Calculated properties

Crystal	Space group	Functional	V/N [Å³ per atom]
HfNbO4	#4	PET-OMat-S (machine-learned potential)	12